Computed values

1. a free-standing (001) film of 6 cation layers cut from monoclinic (P21/c) HfO2, 2×1 cell, bare, doped with 2 La for Hf and 1 O vacancy per 53 Å² cell, dopants in the outermost cation layer: r²SCAN on r²SCAN+rVV10 geometries (remark: not checked against measurements; includes a lasting rearrangement of the host) dopant solution energy (source: hexagonal La2O3, sink: monoclinic HfO2) -0.905 eV per La, doping-induced change in the vacuum level difference (dopant-side surface minus opposite surface) -1.83 eV